DFT results

Cu2CdHfO4 (space group #12) (+3% (001) biaxial strain, out-of-plane dimension fixed) was studied in MACE-MPA-0 (machine-learned potential), where its strain energy equals 23.98 meV atom⁻¹ and its half-trace of the in-plane stress tensor (compression negative) equals 8.129 GPa.

InGaAlN3 (space group #156) (uniaxial [0001] strain of +1.2%) was studied in MACE-MPA-0 (machine-learned potential), where its strain energy equals 1.817 meV atom⁻¹ and its σ (uniaxial, tension positive) equals 3.805 GPa.

Within rigid-ion Morse (force field), HT-clinoenstatite MgSiO3 (uniaxial [010] strain of -2%) is found to have a strain energy of 1.205 meV atom⁻¹ and a σ (uniaxial, tension positive) of -1.711 GPa.

Within rigid-ion Morse (force field), ZrSi2O6 (space group #21) (biaxial ε∥ = -3%, (100) plane) is found to have a strain energy of 13.70 meV atom⁻¹ and a half-trace of the in-plane stress tensor (compression negative) of -3.995 GPa.

SnGe3Si2N8 (space group #6) ([100] axis strained by +1.5%, remaining dimensions unchanged) was studied in MACE-MPA-0 (machine-learned potential), where its strain energy equals 1.727 meV atom⁻¹ and its σ (uniaxial, tension positive) equals 3.071 GPa.

Within DFT (PBE), InGaZnO4 (space group #160) (uniaxial [11-20] strain of +2.4%) is found to have a strain energy of 2.976 meV atom⁻¹ and a σ (uniaxial, tension positive) of 3.334 GPa.

Within SevenNet-l3i5 (machine-learned potential), Mg7La (space group #123) (biaxial ε∥ = -1%, (001) plane) is found to have a strain energy of 0.253 meV atom⁻¹ and a half-trace of the in-plane stress tensor (compression negative) of -0.162 GPa.

Within PET-OMat-S (machine-learned potential), NdGa (space group Cmcm) (-1% biaxial strain in the (010) plane) is found to have a strain energy of 1.400 meV atom⁻¹ and a half-trace of the in-plane stress tensor (compression negative) of -0.838 GPa.

Pb2Sn4Se3Te3 (space group #10) (biaxial ε∥ = -2.4%, (001) plane) was studied in PET-MAD-S 1.6 (machine-learned potential), where its strain energy equals 6.074 meV atom⁻¹ and its half-trace of the in-plane stress tensor (compression negative) equals -1.330 GPa.

Within PBE+D3(BJ), SnPtS4 (space group #12) (biaxial ε∥ = -1%, (100) plane) is found to have a strain energy of 2.244 meV atom⁻¹ and a half-trace of the in-plane stress tensor (compression negative) of -1.745 GPa.

Within PBE+D4, cubic LaAlO3 (space group Pm-3m) (-1.5% uniaxial strain along [110]) is found to have a strain energy of 2.883 meV atom⁻¹ and a σ (uniaxial, tension positive) of -5.441 GPa.

ScInN2 (space group R-3m) (+3.6% biaxial strain in the (0001) plane) was studied in PET-OMat-S (machine-learned potential), where its strain energy equals 37.73 meV atom⁻¹ and its half-trace of the in-plane stress tensor (compression negative) equals 12.88 GPa.

Within CHGNet 0.3.0 (machine-learned potential), violarite (FeNi2S4) (space group #227) (biaxial ε∥ = +1.5%, (111) plane) is found to have a strain energy of 1.926 meV atom⁻¹ and a half-trace of the in-plane stress tensor (compression negative) of 1.368 GPa.

Within DFT (PBE), La2Y2Lu2O9 (space group #156) (uniaxial [0001] strain of -1.2%) is found to have a strain energy of 0.720 meV atom⁻¹ and a σ (uniaxial, tension positive) of -1.324 GPa.

CoNi3Si8 (space group #65) (biaxial ε∥ = +3%, (001) plane) was studied in MACE-MPA-0 (machine-learned potential), where its strain energy equals 17.16 meV atom⁻¹ and its half-trace of the in-plane stress tensor (compression negative) equals 6.418 GPa.

Within Vashishta (force field), zincblende InP (space group #216) (biaxial ε∥ = -1.5%, (001) plane) is found to have a strain energy of 3.472 meV atom⁻¹ and a half-trace of the in-plane stress tensor (compression negative) of -1.485 GPa.